Calculated properties

Ce-alloyed polar Pca2₁ Hf0.5Zr0.5O2 with Ce on 6.25% of cation sites ((111) film at 0% biaxial strain, one quasi-random Hf15Zr15Ce2O64 cell) was studied in r²SCAN (remark: not checked against measurements), where its orientationally averaged static dielectric constant, clamped cell equals 24.9, its static dielectric constant normal to the film at fixed strain equals 25.1, its orientationally averaged ε∞ equals 5.01, its κ along the long axis a (static, fixed strain) equals 21.5, its strain-clamped static dielectric constant εbb equals 27.0 and its ε33^S (static, polar axis c) equals 26.3.
CH4/TiSi(210) (Si termination, lattice parameters b < c < a) was studied in RPBE//rev-vdW-DF2 (remark: the same calculation in rev-vdW-DF2 missed its lab check), where its ΔE_ads (negative for stable adsorption) equals 0.12 eV.